Simulation summary

With r2SCAN, we obtain for Li$_2$SrNb$_2$O$_7$ [#139] (+1% biaxial strain in the (001) plane, other dimensions held) a calculated lowest direct bandgap of 2.440 eV.
Calculations on Mg$_2$Sc$_3$MnS$_8$ [#166] with HSE12 yield a maximum local spin moment of 4.127 μ_B.
Calculations on Ba$_5$As$_2$OSe [#123] (on the lattice of Ba5Sb2OSe) with MACE-MPA-0 (machine-learned potential) yield a B$_0$ of 25 GPa.
With PBEsol, we obtain for Ba$_2$PtCu [#160] a cell volume per atom of 35.2 A^3/atom.
With GLLB-SC, we obtain for PH$_4$Br [#129] an electron band mass of 0.50 m₀.
Calculations on TiWS2Se2 [P-3m1] with rVV10 yield a formation energy of -0.84 eV per atom.
With LDA, we obtain for VPt$_7$ [#225] (at 8 GPa) (remark: doubtful) a magnetic moment of 0.13 μB per atom.
Calculations on Hf2VS2Se4 [P-3m1] (+0.8% uniaxial strain along [0001]) with v2-sregTM yield a magnetic moment of 0.12 μB per atom.
With PBEsol, we obtain for Na$_2$LiCoH$_6$ [#164] a min. optical phonon freq. at Γ (imag. as negative) of 141.8 cm⁻¹.
With N12, we obtain for Mn$_2$Cu$_9$Sb [#123] (on the lattice of Mn2Ni9Sb) a magnetic moment of 0.58 μB per atom.
With r2SCAN, we obtain for MnRu$_2$In$_3$ [#123] a speed of sound (longitudinal, polycrystalline) of 4.749 km/s, a transverse sound velocity v$_t$ of the polycrystalline aggregate of 2.609 km/s and a Debye temperature Θ$_D$ from the average sound velocity of 337.6 K.
With r2SCAN, we obtain for Ga$_6$AlN$_3$As$_4$ [#44] a formation energy of -0.29 eV per atom.